Simulation summary

r2SCAN predicts that an O atom (bonded to 1 In, 1 Ga and 1 Zn at 1.85 to 2.10 Å) in a-In–Ga–Zn–O with cation ratio In:Ga:Zn = 2:1:3 (defect-free, quenched sample 7) (remark: such values missed their lab check; a learned potential made the glass) has a NQCC C_Q for ¹⁷O of 4.12 MHz and an asymmetry parameter of the nuclear quadrupole interaction of 0.03.

r2SCAN with HSE06 band edges gives a Cr_Pb center in PZT 50/50 (R3m, #160) (on the 3a site with 9 O neighbours at a mean 2.77 Å, in the growth that favours it most, with chemical potentials relative to the elements of -2.4 eV for Cr and 0 eV for Pb) (remark: a lower state may be missing; not checked against measurements) a defect formation energy of the +4 charge state for EF at the valence band edge of -3.25 eV, a defect formation energy of the +3 charge state for EF at the valence band edge of -2.80 eV, a defect formation energy of the +2 charge state for EF at the valence band edge of -0.80 eV, a defect formation energy of the +1 charge state for EF at the valence band edge of -0.01 eV, a defect formation energy of the 0 charge state for EF at the valence band edge of 2.15 eV and a defect formation energy of the -1 charge state for EF at the valence band edge of 5.43 eV.

HSE06 predicts that Hf on Si's site near the interface of Hf0.5Zr0.5O2/SiO2 on Si(001) (0.1 Å into the amorphous Hf0.5Zr0.5O2 from interface 2, the first interface of SiO2 with Hf0.5Zr0.5O2, at a site bonded to 4 O) (remark: one site in one model; shallow levels aren't counted) has a charge state stable for all Fermi levels in the Si band gap of 0.00 e.

HSE06 predicts that a Fe_Ga-N_i pair in gallium(III) nitride (charge -1, spin 3/2, about Cs symmetry, nucleus: Ga with 4 N at 1.91 to 1.98 Å, 3.24 Å from the atom with the most spin, mean of 2 alike) (remark: the isotropic part lacks core polarization) has an isotropic hyperfine parameter a(⁶⁹Ga) of 6.93 MHz and a ⁶⁹Ga anisotropic hyperfine parameter b (A∥ = a + 2b) of 0.71 MHz.

rev-vdW-DF2 gives the band of the Mo-F stretch of F bonded to Mo (one mode per cell) at the reacting site after the step MoF6 → MoF5* + F* on bare tungsten (110) substrate (1.1 nm² cell) (remark: the product may have lower forms) an average length of the stretching bonds of 1.913 Å.

PBEsol on rescaled r2SCAN geometries gives a free-standing 0.76 nm thick (111) film of CoSi (P213) (12 atomic layers, unlike faces with the top one Co-terminated and cut 0.71 Å above the next Si layer, with 3 Cl atoms/nm² adsorbed in an ordered layer on the top face, 300 K, current along [1-21]) (remark: not checked against measurements; functionals differ widely on its moments) a ballistic conductance per unit width of 2.61 G₀/nm, a G_ballistic/A of 0.266 ×10¹⁵ S/m², a ballistic conductance per area normalized to the bulk value of 3.47, a ratio of electrical conductivity to that of the bulk for a common constant relaxation time of 1.95, a relative contribution of the majority spin channel to the total ballistic conductance of 30 % and a ballistic conductance normalized to the clean-film value in the same crystallographic direction of 0.936.

binary-encounter-Bethe (BEB) theory on G0W0 levels//ωB97X-D3(BJ) predicts that gaseous Ga(OiPr)2 (name: diisopropoxogallium) (remark: not checked against measurements) has a total electron impact ionisation cross-section at 8 eV of 0.00143 Å², a total electron impact ionisation cross-section at 10 eV of 0.198 Å², a total electron impact ionisation cross-section at 12 eV of 0.900 Å², a total electron impact ionisation cross-section at 15 eV of 3.02 Å², a total electron impact ionisation cross-section at 20 eV of 8.25 Å² and a total electron impact ionisation cross-section at 30 eV of 15.9 Å².

LAK on r2SCAN geometries predicts that an In atom (bonded to 6 O; 3.68 Å from the defect) at an O vacancy (charge 0; the missing O was bonded to 3 In; nearest metals In at 1.6 Å, In at 2.0 Å, In at 2.4 Å, Zn at 3.1 Å and In at 3.5 Å) in non-crystalline In-Zn oxide of metal composition In:Zn = 2:1 (remark: such values missed their lab check, which had only other elements; a learned potential made the glass) has a nuclear quadrupole interaction constant C_Q(¹¹⁵In) of -92 MHz.

r2SCAN + transition-state theory with a kT/h prefactor gives a regular Si-O bond near the interface of Al2O3 on 4H-SiC(0001) (0.0 Å into the amorphous Al2O3 from interface 1, the Si face, (0001), of 4H-SiC against Al2O3, total charge 0, reaction: Si-O + H2 → Si-H + H-O) (remark: one path at one site in one model; not checked against measurements) a decadic logarithm of the forward rate constant in 1/s, corrected for zero-point energy, at 125 °C of -17.8, a decadic logarithm of the forward rate constant in 1/s, corrected for zero-point energy, at 400 °C of -5.0, a log10 of the ZPE-corrected reverse rate constant in s⁻¹ at 125 °C of -0.6 and a log10 of the ZPE-corrected reverse rate constant in s⁻¹ at 400 °C of 5.1.

ωB97M-V//ωB97X-D3(BJ) predicts that the gas-phase dissociative ionization e⁻ + P(SMe)3 → P(SMe)2 + SMe⁺ (rearranged) + 2 e⁻ (remark: not checked against measurements) has a thermodynamic threshold (T = 0 K) of 10.48 eV.

r2SCAN ΔSCF gives an O atom (neighbours Zn at 1.90 Å (which has 4 O), Zn at 2.06 Å (4 O), In at 2.15 Å (3 O), In at 2.42 Å (6 O); 2.44 Å from the defect) at an O vacancy with one H 3.5 Å away (charge -1; as H on metal; the missing O was bonded to 1 In and 3 Zn; the metals nearest to the vacant site are In at 1.6 Å, Zn at 1.9 Å, Zn at 2.6 Å, Zn at 2.6 Å and Zn at 3.0 Å) in non-crystalline In-Zn oxide of metal composition In:Zn = 1:5 (remark: not checked against measurements; a learned potential made the glass; metals trap two of the electrons, and in HSE06 such forms are almost never as stable as charge +1; includes a lasting rearrangement of the glass; without the cell's charged background, about 0.2 eV higher per unit of positive charge) an O 1s XPS binding energy shift vs. the mean over O atoms in the defect-free film of -0.73 eV.

optB88-vdW//rev-vdW-DF2 predicts that the reaction PtCl2(CO)2* → PtCl(CO)2* + Cl* on Si-terminated PtSi(011) (axes b < a < c) precovered with 15.8 Si per nm² (1.58 nm² cell) (remark: the same calculation in rev-vdW-DF2 missed its lab check on clean surfaces' barriers; the surface itself rearranges; an adsorbed state may be short-lived; the barrier may be too high, as the path starts above the reactants' lowest state; the saddle has no imaginary mode on a rigid slab; the search may have missed a lower arrangement of the layer; the saddle is mainly another motion than the bond's breaking) has an ETS − EIS, with the adsorbed reactant as initial state of 0.36 eV.